Simulation summary

compound, space group, case, theory, remark, result
PdTiSi2, "P21/m, no. 11", "point defect Sn_Si (9-fold site), 12.5% Sn doping", PBE, -, DOS within ~0.4 eV of EF 0.530 states/eV per atom
WHfO4, "Pmn21, no. 31", -, LDA, -, DOS within ~0.4 eV of EF 0.358 states/eV per atom
TiSnSe4, P21/m, "In substituting for Sn, 16.7% In", r2SCAN+rVV10, -, DOS within ~0.4 eV of EF 0.216 states/eV per atom
Nb5Te4, "I4/m, no. 87", "neutral point defect Nb_i, supercell of 27 atoms", PBE, -, DOS within ~0.4 eV of EF 0.652 states/eV per atom
TiZrN2, "R-3m, no. 166", -, PBEsol, -, DOS within ~0.4 eV of EF 0.394 states/eV per atom
Mg2CdPI2Cl, P4/mmm, -, PBE, -, DOS within ~0.4 eV of EF 0.095 states/eV per atom; alloy formation enthalpy from the P4/mmm parent compounds Mg2CdPCl3 and Mg2CdPI3 50.70 meV atom⁻¹
CoPd3Ag5Sn3, P3m1, -, PBEsol, -, DOS within ~0.4 eV of EF 0.571 states/eV per atom; spin polarisation near the Fermi level -44.30 %; largest single-site spin moment (m_max) 1.661 μ_B
Ta2HfC3, "Immm, no. 71", "point defect Si_C (site 1 of 2), -1.5% (001) biaxial strain ({110} of the parent cubic lattice), 1 out of 15 replaced", PBE, -, DOS within ~0.4 eV of EF 0.270 states/eV per atom
fcc Pd, -, -, PW91, doubtful, DOS within ~0.4 eV of EF 1.616 states/eV per atom
(10-10) AlCo surface, "P63/mmc, no. 194", film 4.6 angstroms in thickness, PBEsol, "doubtful: the cells may differ in a second way, such as a distortion that only some of them made, so their differences needn't come from the stated change", DOS within ~0.4 eV of EF 0.948 states/eV per atom; spin polarisation near the Fermi level -18.93 %; largest single-site spin moment (m_max) 0.506 μ_B
Fe2PtPd, I4/mmm, "neutral Pt vacancy, 32-atom cell", PBEsol, -, DOS within ~0.4 eV of EF 0.776 states/eV per atom; spin polarisation near the Fermi level -53.17 %; net magnetic moment of the simulation cell (spin only) 52.56 μ_B; largest single-site spin moment (m_max) 2.984 μ_B
Ni2LaGe2, "I4/mmm, no. 139", "point defect Pt_Ni, site fraction 1/10", PBEsol, -, DOS within ~0.4 eV of EF 0.718 states/eV per atom
W3Ge2Si4, "I4/mmm, no. 139", -, PBE, -, DOS within ~0.4 eV of EF 0.193 states/eV per atom
Al4Cd, "R-3m, no. 166", "neutral point defect v_Al (next to 9 Al and 3 Cd), supercell of 35 atoms", PBEsol, doubtful, DOS within ~0.4 eV of EF 0.380 states/eV per atom
In2GaSb3, P3m1, "neutral In-on-Sb antisite (next to 4 In), 24-atom cell", r2SCAN, -, DOS within ~0.4 eV of EF 0.187 states/eV per atom
CdMg2, "Cmcm, no. 63", -, PBE+D3(BJ), doubtful, DOS within ~0.4 eV of EF 0.284 states/eV per atom
Ti2NaO3, "P-3m1, no. 164", "point defect F_O (6-fold site), 16.7% F doping", TPSS, -, DOS within ~0.4 eV of EF 0.597 states/eV per atom
IrTiHf2Si4, "Pm, no. 6", "point defect Zr_Hf (site 1 of 2), 12.5% Zr doping", LDA, -, DOS within ~0.4 eV of EF 0.482 states/eV per atom
PtTe2, P-3m1, "neutral Te-on-Pt antisite, 27-atom cell", PBE+D3(BJ), -, DOS within ~0.4 eV of EF 0.430 states/eV per atom
AuYH2O4, "Pm, no. 6", -, PBE, -, DOS within ~0.4 eV of EF 0.322 states/eV per atom
In5IrLa, "P4/mmm, no. 123", -, PBE, -, DOS within ~0.4 eV of EF 0.343 states/eV per atom
W2TaN3, "R32, no. 155", "neutral point defect v_Ta, supercell of 24 atoms", PBEsol, -, DOS within ~0.4 eV of EF 0.311 states/eV per atom
Ge2SbGaTe5, "P3m1, no. 156", "point defect Pb_Sb, site fraction 1/4", rev-vdW-DF2, -, DOS within ~0.4 eV of EF 0.347 states/eV per atom
fluorite-type CoSi2, Fm-3m, "neutral Si vacancy, 24-atom cell", PBE, -, DOS within ~0.4 eV of EF 0.453 states/eV per atom